Calculations on Ti_i^× in SnTiBa2O6 (No. 225) (40 atoms per supercell) with PBEsol (remark: doubtful: the moment doesn't fit the electron count, so bands are partly filled on this k-mesh) yield a total magnetization of the cell of 0.593 μB and a highest spin moment of any atom of 0.397 μB.
With r²SCAN+SOC, we obtain for Si_C (site 2 of 4) in Ti2Hf5C7 (No. 12) (sublattice concentration 1/21) a D(E) averaged from about 0.4 eV below to about 0.4 eV above EF of 0.152 states/eV per atom.
Calculations on CoAuIn2Sb2 (No. 166) with r²SCAN+rVV10 yield a formation enthalpy of -0.03 eV/atom.
Calculations on Li2Ba2SbBi (No. 187) with HSE06 yield a calculated smallest valence-to-conduction band gap at the same k-point of 1.307 eV and a directionally averaged hole effective mass (harmonic mean) of 0.215 m0.
With PBEsol, we obtain for Ag_Mo in MoWTaP3 (No. 187) (sublattice concentration 1/6) a D(E) averaged from about 0.4 eV below to about 0.4 eV above EF of 0.400 states/eV per atom.
Calculations on Cu6Co3Ti2Zr (No. 69) with PBEsol+DMFT yield a calculated bandgap energy of 0.00 eV.
With r²SCAN+rVV10, we obtain for the (110) surface of Fe2HfF8 (I-42m) (10.4 Å film) a valence band maximum below the vacuum level of 5.26 eV.
Calculations on Au2Ca2Ba (No. 36) with LDA (remark: doubtful) yield a D(E) averaged from about 0.2 eV below to about 0.2 eV above EF of 0.692 states/eV per atom.
With PBEsol, we obtain for a slab cut parallel to the (010) plane of In2La3 (approximately 7 Å thick) a WF of 4.04 eV.
Calculations on V_Te^× (site 1 of 2) in Y4SiPTe2 (No. 10) (32 atoms per supercell) with r2SCAN yield an avg. 1NN radial relaxation around the defect (+ outward, − inward) of -0.011 Å and a maximum displacement of a host atom from its unrelaxed position of 0.036 Å.
Calculations on the (100) surface of Cs2SnBr4I2 (I4/mmm) (7.9 Å film) with HSE06 yield a valence band maximum below the vacuum level of 7.04 eV.
With HSEsol, we obtain for the (110) surface plane of NiMnN2 (No. 122) (6.0 Å thick layer) a WF of 5.32 eV.
Calculations on MnCu4Se4 (No. 121) with r2SCAN yield a net magnetic moment μ of 0.36 μ_B/atom.
With LDA, we obtain for the (010) surface plane of MoAs2 (No. 12) (6.6 Å thick layer) (remark: doubtful: it includes the strain energy of another functional's geometry) a surface energy γ of 1.77 J m⁻².
With WC, we obtain for the (010) surface of Sn2Te5 (C2/m) (4.3 Å film) (remark: doubtful: it includes the strain energy of another functional's geometry) a surface energy γ of 0.36 J m⁻².
With HSE06, we obtain for Os_Fe in AlFeCrHf (No. 216) (sublattice concentration 1/8) (remark: doubtful) a calculated maximum gap around the Fermi energy of 1.101 eV, a calculated energy separation between the highest filled and lowest empty states of 1.101 eV, a total magnetization of the cell of 24 μB and a highest spin moment of any atom of 3.653 μB.
With HSE06, we obtain for V_La^× (7-fold site) in Sn3La5Br (No. 193) (pure-element reservoirs, 36-atom supercell) (remark: doubtful: it includes the strain energy of another functional's geometry) an E_f of 2.37 eV.
Calculations on NiSi2 (No. 139) (with -0.75% equibiaxial strain applied parallel to (001)) with PBEsol yield a cell parameter a of 3.783 Å and a lattice parameter c of 5.447 Å.
Calculations on a (0001) film of Ga2PAs (about 13 Å thick, with Al for the outermost Ga) with PBEsol yield a WF of 3.92 eV.
Calculations on the (100) surface of MgTl2SiSe4 (I-42m) (7.9 Å film) with LAK yield a conduction band minimum below the vacuum level of 4.65 eV.
Calculations on Se substituting for S (5-fold site) in Na3POS3 (Cmc21) (8.33% Se) with LDA yield a calculated maximum gap around the Fermi energy of 2.446 eV and a calculated energy separation between the highest filled and lowest empty states of 2.446 eV.
Calculations on the (11-20) surface of Hf2CSe (R3m) (6.8 Å film) with HSE06 (remark: doubtful: it includes the strain energy of another functional's geometry) yield a surface energy γ of 2.22 J m⁻².
Calculations on WNb3C4 (No. 166) with r2SCAN yield a cell volume per atom of 11.0 Å³ per atom.
With HSE06, we obtain for Se substituting for Te (next to 2 Cd and 2 Hg) in Cd3HgTe4 (P-4m2) (25% Se) a calculated maximum gap around the Fermi energy of 1.015 eV and a calculated energy separation between the highest filled and lowest empty states of 1.015 eV. As measured, Cd0.75Hg0.25Te (alloy, F-43m) has an optical gap of 1.03 eV (film, electrodeposited, annealed at 300 C, optical absorption).
Calculations on InAu2Hf2 (No. 136) with r2SCAN yield a cell volume per atom of 19.9 Å³ per atom.
With PBEsol, we obtain for MgKSbBr6 (No. 149) a formation enthalpy of -1.31 eV/atom.
Calculations on Ca2LiNTe (No. 123) with r2SCAN yield a cell parameter a of 4.888 Å and a lattice parameter c of 4.269 Å.
With LDA, we obtain for PtPd2B2 (No. 5) a D(E) averaged from about 0.4 eV below to about 0.4 eV above EF of 0.165 states/eV per atom.
Calculations on the (010) surface of Y2PdGe (Amm2) (3.9 Å film) with r2SCAN yield a valence band maximum below the vacuum level of 2.15 eV.
Calculations on the (111) surface plane of Ga6FeY2 (No. 225) (19.8 Å thick layer) with r2SCAN (remark: doubtful) yield a WF of 4.26 eV.
With MS-PBEl, we obtain for Sn_Al (site 1 of 3) in ordered Ga0.625Al0.375As0.875Sb0.125 (No. 6) (sublattice concentration 1/6) a calculated energy separation between the highest filled and lowest empty states of 0.000 eV.
With r2SCAN, we obtain for ZrHf2GeO8 (No. 121) a cell parameter a of 4.983 Å and a lattice parameter c of 10.45 Å.